First-principles data

Task: estimate the optB86b-vdW result for orthorhombic Zr₃Ru₃Ir₃Al₂In (space group #44) (remark: doubtful: it includes the strain energy of another functional's geometry).
Answer: energy of mixing from ZrRuIrAl and ZrRuIrIn in the F-43m structure 3.593 meV/atom